Simulation summary

Cd6BeNiCr16S32 (space group Cm), (111) surface / DFT (r2SCAN) (remark: may be polar) / γ_surf 0.92 J/m²
SnRhLi (space group P6₃/mmc), (101̄2) surface plane / DFT (r2SCAN) (remark: perhaps lowered by a distortion) / γ_surf 0.94 J/m²
Bi₂TlK₂F₁₀ (space group Pmmm), (010) surface plane / DFT (r2SCAN) / γ_surf 0.22 J/m²
full-Heusler BiAuSr₂, (111) surface plane / r2SCAN+rVV10 / γ_surf 0.63 J/m²